First-principles data

Task: estimate the HSE06 result for FeAu₅ [Cmmm, no. 65].
Answer: calculated bandgap energy 0.00 eV